First-principles data

crystal & space group & system & functional & remark & result \\
\hline
AcCu2Si2 & I4/mmm & (103) facet & r2SCAN & - & surface energy 1.11 J/m2 \\
CsNb3O6 & R-3 & (0001) facet & r²SCAN+rVV10 & may be polar & surface energy 0.71 J/m2 \\
PtGeO3 & Pnma & no spin & r²SCAN+U & - & density 8.95 g/cm³ \\
RbIrO3 & P63/mmc & - & HSE06 & - & calculated band gap 0.09 eV \\